AgSc<sub>3</sub>O (#221) by r2SCAN => imaginary dielectric function ε<sub>2</sub> (interband only) at 3 eV 7.4, imaginary dielectric function ε<sub>2</sub> (interband only) at 5 eV 8.6
SrPd2SnAs (P4/nmm) by r2SCAN => imaginary dielectric function ε<sub>2</sub> (interband only) at 0.5 eV 27, imaginary dielectric function ε<sub>2</sub> (interband only) at 0.75 eV 34, imaginary dielectric function ε<sub>2</sub> (interband only) at 1 eV 31, imaginary dielectric function ε<sub>2</sub> (interband only) at 1.25 eV 27, imaginary dielectric function ε<sub>2</sub> (interband only) at 1.5 eV 17, imaginary dielectric function ε<sub>2</sub> (interband only) at 2 eV 9.3